HSE06 (our DFT code, unrelaxed) run on Al-doped a-Ti0.50Si0.50/Si contact (sample 14, dopant on Si site 1 in plane 2, with 4 Si neighbors) finished: energy change on segregation from the bulk = -1.02 eV, electron injection barrier shift = 0.250 eV
PET-MAD (a learned potential) run on O on Nb–Ir–Nb(110) under +4% strain finished: oxygen adsorption energy (θ = 1/4 ML) = -6.75 eV, differential O adsorption energy from 1/4 to 1/2 ML = -6.18 eV, differential O adsorption energy from 1/2 to 1 ML = -5.00 eV, ω⊥ of adsorbed O at θ = 1/4 ML = 440 cm⁻¹
HSE06 + spin-orbit coupling run on substitutional S on Si site 7 (4 Ti and 3 Si neighbours) in plane 1 of the a-Ti0.50Si0.50/Si contact (wide sample 1) finished: energy change on segregation from the bulk = -1.60 eV, electron injection barrier shift = 0.0124 eV
kinetic Monte Carlo on the mean of r2SCAN and BEEF-vdW run on O/Mo(110) (1000 L O2 at 300 K) finished: O* coverage = 1 ML
HSE06 + spin-orbit coupling run on B for Ge in plane 1 (site 6, with 1 Ti, 1 Ge and 2 Si as neighbours) at a contact of amorphous Ti0.50(Si,Ge)0.50 on Si0.5Ge0.5, wide sample 6 finished: energy change on segregation from the bulk = 0.0333 eV, electron injection barrier shift = 0.0481 eV
kinetic Monte Carlo on PET-MAD (a learned potential) run on oxygen on Nb(110), after 100 L of O2 at 300 K finished: O* coverage = 0.87 ML
r2SCAN meta-GGA run on Co Σ3(111) with N_Co at the tight GB site (4× cell) finished: average segregation energy per defect = 0.819 eV, GB energy = 0.764 J m⁻², excess volume = 0.537 angstrom, grain boundary specific resistivity = 0.9001 fΩ m²
r2SCAN (VASP, relaxed, spin orbit: False) run on substitutional Sn on Si site 9 (7 Ti and 2 Si neighbors) in the film of the amorphous Ti0.62Si0.38/Si contact (sample 3) finished: energy change on segregation from the bulk = 0.725 eV, electron injection barrier shift = 0.337 eV, extra volume due to the impurity atom = 16.6 Å³
PET-MAD (a learned potential) run on Σ13(510) grain boundary in Cu, second form, with S for its roomy atom finished: average segregation energy per defect = -0.857 eV, GB energy = 0.616 J m⁻², excess volume = 0.720 angstrom
OrbMol (a learned potential, on PBE0 structures) run on H(HO)2Si-OH finished: energy required to break the Si-O bond = 5.809 eV, E_rxn with atomic fluorine = -1.010 eV
PET-MAD (a learned potential) run on Ru (20-21) grain boundary with co-segregated O (interstitial position 1) and C (interstitial position 3) finished: average segregation energy per defect = -1.19 eV, GB energy = -0.767 J m⁻², excess volume = 0.556 angstrom
a tunnelling model on r2SCAN (VASP, relaxed) run on sample 4 of the a-Ti0.33(Si,Ge)0.67/Si0.5Ge0.5 contact stack with As in place of Si in the amorphous layer (site 7, coordination shell of 4 Ti, 2 Ge and 2 Si) finished: log10 of the specific contact resistivity in Ω·cm² = -9.17
PET-MAD (a learned potential) run on B hopping along Si²⁺-N(for O)-Si⁴⁺ at a Si(001)/SiO2 interface, model A (across 21: Si-O-Si 148°) at +5.0% strain finished: energy change ΔE of the diffusion jump = 0.523 eV, E_mig = 2.15 eV
HSE06 hybrid DFT run on elementary O diffusion step along O–Si(IV)–O in non-crystalline SiO2 (sample E, around site 1, 112° and 160° Si–O–Si bridges) finished: defect formation energy relative to the atom in c-Si = 4.86 eV, energy change ΔE of the diffusion jump = -0.259 eV, E_mig = 2.46 eV
r2SCAN (VASP, on a learned potential's structure, coarse mesh) run on (11-21) grain boundary in Ru with interstitial S at site 1 and substitutional S at both the loose and tight sites finished: average segregation energy per defect = -2.00 eV, GB energy = -3.58 J m⁻²
PET-MAD (a learned potential) run on (11-23) Ru grain boundary containing one O atom in each of interstitial voids 1 and 2 finished: average segregation energy per defect = -1.77 eV, GB energy = -0.432 J m⁻², excess volume = 0.702 angstrom
the mean of r2SCAN and BEEF-vdW run on O/Re(0001) (1000 L O2 at 350 K) (remark: a saddle wasn't confirmed) finished: differential adsorption energy of atomic oxygen at the coverage reached = -3.14 eV, E_ads,avg(O) = -3.32 eV
PET-MAD (a learned potential) run on Si diffusion across the Si⁴⁺-O-Si⁴⁺ bridge in amorphous SiO2 at a strain of +8.0% (model B, site 46, Si-O-Si bond angle 160°) finished: energy change ΔE of the diffusion jump = -0.195 eV, E_mig = 1.44 eV
kinetic Monte Carlo on r2SCAN (our DFT code) run on O adsorbed on monolayer Rh on Pt(111) after exposure to 3 L of O2 at 350 K finished: O* coverage = 0.089 ML
r2SCAN (VASP, relaxed) run on P for Ge in plane 3 (site 4, with 1 Ti, 1 Ge and 3 Si as neighbours) at a contact of amorphous Ti0.33(Si,Ge)0.67 on Si0.5Ge0.5, sample 4 finished: energy change on segregation from the bulk = -0.295 eV, electron injection barrier shift = -0.353 eV, extra volume due to the impurity atom = -0.989 Å³
r2SCAN (VASP, four layers) run on O/Ti(0001) adsorption system finished: oxygen adsorption energy (θ = 1/4 ML) = -6.36 eV, work-function change Δφ at 1/4 monolayer = -0.28 eV
PET-MAD (a learned potential) run on (10-12) grain boundary in Ru, second form, with S in hole 1 and O in hole 3 and S for its tight atom finished: average segregation energy per defect = -1.40 eV, GB energy = -0.142 J m⁻², excess volume = 0.625 angstrom
PET-MAD (a learned potential) run on O on Pt–Cu–Pt(111) under -2.7% strain finished: oxygen adsorption energy (θ = 1/4 ML) = -1.60 eV, differential O adsorption energy from 1/4 to 1/2 ML = -0.778 eV, differential O adsorption energy from 1/2 to 1 ML = 0.354 eV, ω⊥ of adsorbed O at θ = 1/4 ML = 477 cm⁻¹
ωB97M-V (Psi4, def2-TZVPD) run on insertion of SnCl(SH) into the H3Sn–OH bond finished: precursor complex binding energy = 85.64 kJ/mol, barrier to insertion = 15.44 kJ/mol, ΔEr = -47.94 kJ/mol